Crystal  Space group  Case  Method  Remark  Surface energy [J m-2]
(10-10)-oriented Pd2Au3CuSn6 surface  #164  film thickness 7.2 Å  PBEsol  -  0.89
(11-20)-oriented Tl2GeF6 surface  #164  film thickness 8.7 Å  PET-OMat-S (machine-learned potential)  -  0.19
(100)-oriented CuZn3Ga surface  #63  film thickness 4.3 Å  r2SCAN  -  0.91
Ti2Pt2Pd  P4/mbm  (100) surface, 10.9 Å film  LDA  doubtful: it includes the strain energy of another functional's geometry  2.63
stannite Ag2CdGeSe4  I-42m  (100) surface, 8.8 Å film  PET-OMAD-S (machine-learned potential)  -  0.56
(10-10)-oriented Sc6AgTe2 surface  #189  film thickness 6.7 Å  r²SCAN+rVV10  -  1.12
Fr3As  P63/mmc  (0001) surface, 11.3 Å film  PET-MAD-S 1.6 (machine-learned potential)  -  0.18
(100)-oriented LaFe2AlO6 surface  #44  film thickness 11.1 Å  CHGNet 0.3.0 (machine-learned potential)  -  0.73
(10-10)-oriented NiAuIn2 surface  #164  film thickness 10.8 Å  PBEsol  -  0.92
(10-10)-oriented Y2ZrIr3 surface  #194  film thickness 9.8 Å  PET-OMat-S (machine-learned potential)  -  1.56
(110)-oriented Ta2MoPd surface  #123  film thickness 6.9 Å  PBEsol  -  2.47
(110)-oriented ordered NbW0.5Mo0.5 surface  #225  film thickness 4.5 Å  r2SCAN  -  2.84
Sc3SeS2  Immm  (001) surface, 22.2 Å film  HSE06  doubtful: it includes the strain energy of another functional's geometry  1.24
(110)-oriented MnRuNiGa surface  #216  film thickness 4.1 Å  MACE-MPA-0 (machine-learned potential)  -  1.58
(001)-oriented YScN2 surface  #141  film thickness 9.3 Å  PBEsol  -  1.17
(110)-oriented LiCu2Si surface  #225  film thickness 8.0 Å  optB88-vdW  doubtful: it includes the strain energy of another functional's geometry  1.25